First-principles data

Task: estimate the LDA result for Mo1 Si4 Ta1 Ti2 (Pmm2).
Answer: near-Fermi-level density of states (DOS, window half-width ≈ 0.4 eV) 0.519 states/eV per atom

Task: estimate the PBE result for the neutral Al vacancy (site 4 of 4) in Al4 N3 P1 (P3m1) (supercell of 32 atoms).
Answer: near-Fermi-level density of states (DOS, window half-width ≈ 0.4 eV) 0.129 states/eV per atom

Q: What does r2SCAN+SOC give for ordered Sn0.5Ge0.25Si0.25 (Pmm2) (in-plane biaxial strain of +0.5%, (001)-oriented, i.e. {001} in the tetragonal setting)?
A: The near-Fermi-level density of states (DOS, window half-width ≈ 0.4 eV) is 0.062 states/eV per atom.

Task: estimate the rev-vdW-DF2 result for substitutional As on the Ge site in Ge1 Si1 W1 (I4mm) (site fraction 1/9).
Answer: near-Fermi-level density of states (DOS, window half-width ≈ 0.4 eV) 0.212 states/eV per atom

Q: What does revPBE give for a neutral Sn-on-Ge antisite in SnGe (F-43m) (32-atom cell)?
A: The near-Fermi-level density of states (DOS, window half-width ≈ 0.4 eV) is 0.081 states/eV per atom.

Task: estimate the LDA result for a neutral Sb antisite on the As site (next to 3 In and 3 Sb) in ordered Sb0.5As1.5In (P-6m2) (supercell of 24 atoms).
Answer: near-Fermi-level density of states (DOS, window half-width ≈ 0.4 eV) 0.403 states/eV per atom

Task: estimate the r2SCAN result for substitutional C on the N site (next to 6 Ti) in ordered Zr0.5Ti1.5NbN3 (P4/mmm) (16.7% C doping).
Answer: near-Fermi-level density of states (DOS, window half-width ≈ 0.4 eV) 0.389 states/eV per atom

Q: What does LDA give for the neutral Te vacancy in a sheet of cupric telluride (supercell of 32 atoms)?
A: The near-Fermi-level density of states (DOS, window half-width ≈ 0.4 eV) is 0.390 states/eV per atom.